{"compound": "CsHO", "space_group": "No. 36", "system": "lattice fixed to that of RbHO", "method": "LDA", "theoretical band gap [eV]": 3.63}
{"compound": "BeHgZnS3", "space_group": "No. 44", "system": "-0.75% isotropic strain within the (100) plane", "method": "rMGGAC", "theoretical band gap [eV]": 2.31}